DFT results

compound & space group & case & method & net moment [μB per atom] \\
\hline
AuNiO$_{2}$ & P6$_{3}$/mmc & uniaxial [1$\bar{1}$00] strain of -1.5% & DFT (PBEsol) & 0.19 \\
Cr2OSI2 & Pmm2 & at 3 GPa & r2SCAN+rVV10 & 1.00 \\
Na2CuF4 & P21/c & +3% uniaxial strain along [010] & PBE+D4 & 0.14 \\
BaMn$_{2}$B$_{2}$O$_{7}$ & P1 & - & PBE+U & 0.67 \\